Task: estimate the r²SCAN result for BaMg2(PO4)2 [P-3].
Answer: ΔHf -2.94 eV atom⁻¹

Q: What does r²SCAN give for EuBiW2O9 [Pnma, orthorhombic]?
A: The ΔHf is -2.37 eV atom⁻¹.

Q: What does r²SCAN give for Ca2MgPd3Sb4 [P-4m2, tetragonal]?
A: The ΔHf is -0.75 eV atom⁻¹.

Task: estimate the r²SCAN result for FeIr5Al4 [P4/mmm, tetragonal].
Answer: ΔHf -0.87 eV atom⁻¹

Q: What does r2SCAN+rVV10 give for Mg2In2Bi [P-1, triclinic]?
A: The ΔHf is -0.06 eV atom⁻¹.

Task: estimate the r²SCAN result for Ni2RhSb [P4/mmm].
Answer: ΔHf -0.17 eV atom⁻¹

Task: estimate the r²SCAN result for La2Cu3InAl4 [P-4m2, tetragonal].
Answer: ΔHf -0.44 eV atom⁻¹

Task: estimate the r²SCAN result for Th2CoSi2 [C2/m, monoclinic].
Answer: ΔHf -0.68 eV atom⁻¹

Q: What does r²SCAN give for YbAl2C2 [P-3m1, trigonal]?
A: The ΔHf is -0.41 eV atom⁻¹.

Task: estimate the r²SCAN result for TiMn3Co4 [Im-3m].
Answer: ΔHf -0.28 eV atom⁻¹

Q: What does r²SCAN give for Ni2TaGa [P63/mmc]?
A: The ΔHf is -0.41 eV atom⁻¹.

Task: estimate the r²SCAN result for Mg3PdAg2 [P-3m1, trigonal].
Answer: ΔHf -0.38 eV atom⁻¹